First-principles data

HSE06-D3//r²SCAN+rVV10 predicts that MoO2Cl2 adsorbed on Si(110), with one H on each top Si atom (coverage 0.80 per nm², reacted: MoO2HCl2 (with H from the surface, on Si)) (remark: not checked against measurements; other products may be lower) has a reactive adsorption energy from the gas (negative if exothermic) of -0.77 eV.
rev-vdW-DF2//r²SCAN+rVV10 predicts that trisilylamine adsorbed on hydroxylated wurtzite ZnO(10-10), with 3.0 terminal OH, 3.0 bridging OH and 3.0 H2O per nm² (coverage 0.75 per nm², reacted: split into Si3NOH9 (with OH from the surface, unbound) and H (on Zn), 1 Si-H bond opened) (remark: not checked against measurements; other products may be lower) has a reactive adsorption energy from the gas (negative if exothermic) of -0.88 eV.
r²SCAN+rVV10 predicts that EtCOOH adsorbed on Ir(111), with a quarter layer of O in fcc hollows (2×2) (coverage 0.98 per nm², reacted: split into C3H5O (on Ir and O) and OH (on Ir), 1 C-O bond opened) (remark: not checked against measurements; other products may be lower) has a reactive adsorption energy from the gas (negative if exothermic) of -1.53 eV.
rev-vdW-DF2 gives ZrCl4 on the bare titanium (0001) surface (coverage 0.84 per nm², reacted: split into ZrCl2 (on Ti) and 2 × Cl (on Ti), 2 Zr-Cl bonds opened) (remark: the same calculation in r2SCAN+rVV10 missed its lab check; the program warned about an electronic state; other products may be lower) a reactive adsorption energy from the gas (negative if exothermic) of -5.50 eV.
HSE06-D3//r²SCAN+rVV10 gives HF on AlN(0001) with the top Al atoms 75% OH- and 25% H2O-covered (coverage 1.00 per nm², reacted: split into F (unbound) and H (on O), 1 F-H bond opened) (remark: not checked against measurements; the slab has an unscreened polarization field; the surface is metastable, as it has a lower form; other products may be lower) a reactive adsorption energy from the gas (negative if exothermic) of -0.90 eV.
r²SCAN+rVV10 predicts that HF adsorbed on hydroxylated m-HfO2(001), 7.6 bridging OH nm⁻² (coverage 0.95 per nm², reacted: split into F (on Hf) and H (on O), 1 F-H bond opened) (remark: not checked against measurements; other products may be lower) has a reactive adsorption energy from the gas (negative if exothermic) of -1.67 eV.
ωB97M-V//r²SCAN+rVV10 predicts that MoF6 adsorbate on non-crystalline InGaZnO4 with an areal density of 6.9 OH groups per nm² (coverage 0.86 per nm², reacted: MoOF6 (with O from the surface, on In and Zn)) (remark: not checked against measurements; one small patch, and a learned potential made the glass; the surface is metastable, as it has a lower form; other products may be lower) has a reactive adsorption energy from the gas (negative if exothermic) of -2.71 eV.
rev-vdW-DF2 gives SiMe2Cl2 adsorbed on bare C54-TiSi2(001) (coverage 0.64 per nm², reacted: split into SiC2H6Cl (on Si and Ti) and Cl (on Ti), 1 Si-Cl bond opened) (remark: not checked against measurements; the thin slab distorts; the surface is metastable, as it has a lower form; other products may be lower) a reactive adsorption energy from the gas (negative if exothermic) of -2.25 eV.
rev-vdW-DF2//r²SCAN+rVV10 gives SiMe3(NHSiMe3) adsorbed on bare monoclinic ZrO2(-111) (coverage 0.75 per nm², reacted: split into SiC3H9 (on O) and SiC3H10N (on Zr), 1 Si-N bond opened) (remark: not checked against measurements; other products may be lower) a reactive adsorption energy from the gas (negative if exothermic) of -1.75 eV.
rev-vdW-DF2 predicts that AsH3 on the bare cobalt (0001) surface (coverage 1.19 per nm², reacted: split into As (on Co) and 3 × H (on Co), 3 As-H bonds opened) (remark: the same calculation in r2SCAN+rVV10 missed its lab check; other products may be lower) has a reactive adsorption energy from the gas (negative if exothermic) of -3.37 eV.
ωB97M-V//r²SCAN+rVV10 gives CF2 adsorbed on amorphous SiO2 with 2.1 OSiMe3 and 2.1 OH per nm² (coverage 0.69 per nm², reacted: CHF2 (with H from the surface, on C)) (remark: not checked against measurements; one small patch, and a learned potential made the glass; the surface is metastable, as it has a lower form; other products may be lower) a reactive adsorption energy from the gas (negative if exothermic) of -2.69 eV.
HSE06-D3//r²SCAN+rVV10 gives Hf(NMe2)4 adsorbed on Si0.5Ge0.5(100), with OH on each dimer's Si and H on its Ge, on alternate sides of the row (coverage 0.82 per nm², reacted: HfC8H25N4 (with H from the surface, on O)) (remark: not checked against measurements; one random arrangement of the alloy; other products may be lower) a reactive adsorption energy from the gas (negative if exothermic) of -2.50 eV.
HSE06-D3//r²SCAN+rVV10 predicts that ZnEt2 adsorbed on amorphous Al2O3 with 7.2 OH per nm² (coverage 0.45 per nm², reacted: split into ZnC2H5 (on O) and C2H5 (on Al), 1 Zn-C bond opened) (remark: not checked against measurements; one small patch, and a learned potential made the glass; the surface is metastable, as it has a lower form; other products may be lower) has a reactive adsorption energy from the gas (negative if exothermic) of -1.44 eV.
HSE06-D3//r²SCAN+rVV10 predicts that GaEt3 adsorbed on bare Ge(100), with buckled dimers (p(2×2)) (coverage 0.78 per nm², reacted: split into GaC4H10 (on Ge) and C2H5 (on Ge), 1 Ga-C bond opened) (remark: the same calculation in r2SCAN+rVV10 missed its lab check; other products may be lower) has a reactive adsorption energy from the gas (negative if exothermic) of -2.56 eV.
HSE06-D3//r²SCAN+rVV10 predicts that CF2 on clean β-Ga2O3(010) (coverage 0.73 per nm², reacted: split into CF (on Ga and O) and F (on Ga), 1 C-F bond opened) (remark: not checked against measurements; the surface is metastable, as it has a lower form; other products may be lower) has a reactive adsorption energy from the gas (negative if exothermic) of -4.39 eV.
RPBE predicts that HI on the 0.25 ML hcp-O (2×2) precovered Ru(0001) surface (coverage 0.99 per nm², reacted: split into I (on Ru) and H (on Ru), 1 I-H bond opened) (remark: not checked against measurements; other products may be lower) has a reactive adsorption energy from the gas (negative if exothermic) of -1.44 eV.